Simulation summary

tetragonal Ti2Cd (I4/mmm) / WC / density of states within about 0.2 eV of the Fermi energy: 0.648 states/eV per atom / Fermi velocity averaged over the Fermi surface: 2.834 10⁵ m/s
MgNiTh2N4 (Pmm2), +3% shear strain between [001] and [100] / PET-MAD-S 1.6 (machine-learned potential) / lowest q = 0 optical phonon frequency ν_opt (minus sign if imaginary): 73.80 cm-1
tetragonal B2AsN (P-4m2), +1.5% biaxial strain in (001), no Poisson relaxation / MACE-MPA-0 (machine-learned potential) (remark: doubtful: it relaxed to a cell whose proportions differ from the given one's by over 8%) / lowest q = 0 optical phonon frequency ν_opt (minus sign if imaginary): 315.7 cm-1
tetragonal CsMg4PAs2 (P4/mmm), (100) biaxial strain, ε = +1% / DFT-HSE06 (remark: without LO-TO splitting) / highest optical phonon frequency at Γ: 321 cm-1